First-principles data

- Ti2GaC (space group R3m), (11-20) surface, 9.1 Å film: optB88-vdW (remark: doubtful: it includes the strain energy of another functional's geometry) surface energy per unit area 2.50 J/m²
- CdCN2 (space group R-3m, no. 166), point defect Mn_Cd, x_Mn = 12.5%: PBEsol total magnetization of the cell 5 μ_B, maximum local spin moment 4.252 μ_B
- FeCd4OTe2Se2 (space group C2, no. 5): r2SCAN maximum local spin moment 3.405 μ_B, energy of mixing ΔE_mix (reference states: Cd4FeOSe4 and Cd4FeOTe4, both in space group I-4) 7.609 meV atom⁻¹
- Ca2PtP, (010) film, about 9 Å thick (on the ordered crystal's own axes), with Sr for the outermost Ca: PBEsol electronic density of states near the Fermi level (within about 0.2 eV) 0.487 states/eV per atom
- Ga3RhSc4 (110) surface (space group P4/mmm, no. 123), 11.6-Å-thick slab: MS0 (remark: doubtful) electronic density of states near the Fermi level (within about 0.2 eV) 0.631 states/eV per atom
- Rb3O4F (space group I4/mmm), (110) surface, 11.4 Å film: HSE06 (remark: doubtful) EA 3.79 eV
- AlIn2As3 (010) surface (space group Imm2, no. 44), 18.9-Å-thick slab: r2SCAN EA 4.04 eV
- RuMnSe2 (space group P-4m2, no. 115): HSE06+D3(BJ) (remark: doubtful) theoretical E_g 0.00 eV
- Cu3MoSe4 (space group P-43m, no. 215), neutral point defect Cu_Se, 32-atom supercell, elemental reference states: r2SCAN+D3(BJ) formation energy E_f 3.03 eV
- Cs2AsTe3 (space group P21/c): HSE06 theoretical widest DOS gap near the Fermi level E_F 1.465 eV, theoretical energy of the lowest unoccupied state relative to the highest occupied state 1.465 eV
- HfYN2 (11-20) surface (space group R-3m, no. 166), 6.5-Å-thick slab: r2SCAN electronic density of states near the Fermi level (within about 0.2 eV) 0.523 states/eV per atom
- AlInS3 (space group C2/m, no. 12), sheet, 1-layer: HISS+SOC theoretical E_g 3.24 eV